Mo2Co21B6 (Fm-3m): calculated and measured properties

Lattice constant a: calculated: PBE 10.44 Å | experiment: 10.505 Å (Cr23C6 type (tau))